Formula & Space group & Case & Functional & Remark & Result \\
\hline
WSnSe4 & - & two-dimensional structure & WC & - & near-Fermi-level density of states (DOS, window half-width ≈ 0.2 eV) 0.274 states/eV per atom \\
Ruddlesden-Popper ZrSr2O4 & I4/mmm & uniaxial strain ∥ [001]: -0.8% & PBEsol & - & lattice parameter a 4.110 angstrom; c-axis length 12.54 angstrom; density ρ 5.183 g cm⁻³; average nearest-neighbor distance 2.148 angstrom; shortest Sr–neighbor distance in the first coordination shell 2.348 angstrom; longest Sr–neighbour distance in the first coordination sphere 2.348 angstrom \\
Al2Ga4N5Sb & P3m1 & - & SevenNet-0 (machine-learned potential) & without LO-TO splitting & highest-frequency Γ mode without LO–TO splitting 726 1/cm \\
ordered W0.5Mo0.5 & Cmmm & - & AM05 & - & atomic volume 15.5 Å3/atom \\
Cu3Ni & Pm-3m & - & PW91 & without LO-TO splitting & highest-frequency Γ mode without LO–TO splitting 285 1/cm \\
ordered Ge0.5Si0.5O2 & P1 & P1-ordered, unlike-pair fraction 25% & MACE-MPA-0 (machine-learned potential) & doubtful & atomic volume 16.5 Å3/atom \\
ZrPbSr2O6 & Fm-3m & external pressure of 5 GPa & SCAN & - & atomic volume 14.3 Å3/atom \\
CuS & - & two-dimensional structure, using the FeS cell parameters & PBEsol & - & average nearest-neighbor distance 2.293 angstrom; thickness between the outermost atoms 2.899 angstrom; mean distance between the copper site and the 4 closest atoms 2.293 angstrom \\